First-principles data

β-Si₃N₄(0001) terminated with 6.0 NH₂/nm² and 6.0 NH/nm², etch step (*N)SiF3 + HCl(g) + H2O(g) → *NH + H2O(g) + SiClF3(g) (HCl breaking the last Si-N back bond, with H2O as the proton's relay; once the site has reacted with 2 HF; the site also has a dative bond), A = 1.50 nm² per surface cell
functional: r2SCAN+rVV10
remark: other bonds change too; the reference surface relaxed to a lower form
length of the newly formed N-H bond in the product: 1.01 Å

amorphous MoO₃, OH coverage 4.1 nm⁻² (native MoOx model), reaction SiMe2(NMe2)2 → SiC6H18N2(H)* (in which the surface's O-H bond parts, with what it took from the surface in brackets; SiMe2(NMe2)2 = bis(dimethylamino)dimethylsilane), slab cell with a surface area of 1.46 nm²
functional: r2SCAN+rVV10
remark: one patch of a glass that a learned potential made
length of the new N-H bond in the product: 1.05 Å

bare GaN(10-10), etch step *NH + HF(g) → F (on 1 Ga) + *NH-H (HF splitting its H-F bond; once the site has reacted with 1 HF), 0.99 nm² cell
functional: r2SCAN+rVV10
length of the newly formed N–H bond in the product: 1.03 Å

clean (100) surface of TiN, etch step *NH + HF(g) → F (on 1 Ti) + *NH-H (HF splitting its H-F bond; once the site has reacted with 1 HF), A = 1.16 nm² per surface cell
functional: r2SCAN+rVV10
length of the newly formed N-H bond in the product: 1.04 Å

clean (100) surface of ZrN, etch step *NH + HCl(g) → Cl (on 1 Zr) + *NH-H (HCl splitting its H-Cl bond; once the site has reacted with 1 HCl), A = 1.36 nm² per surface cell
functional: r2SCAN+rVV10
length of the newly formed N-H bond in the product: 1.02 Å

amorphous Al₂O₃ surface with an OH density of 7.2 nm⁻², reaction Hf(NEtMe)4 → HfC12H32N4(H)* (in which the surface's O-H bond parts, with what it took from the surface in brackets; Hf(NEtMe)4 = tetrakis(ethylmethylamido)hafnium), slab cell with a surface area of 2.22 nm²
functional: r2SCAN+rVV10
remark: one patch of a glass that a learned potential made; the slab has a lower form
length of the new N-H bond in the product: 1.04 Å

bare AlN(10-10), etch step *NH + HF(g) → F (on 1 Al) + *NH-H (HF splitting its H-F bond; once the site has reacted with 1 HF), 0.93 nm² cell
functional: r2SCAN+rVV10
length of the newly formed N-H bond in the product: 1.03 Å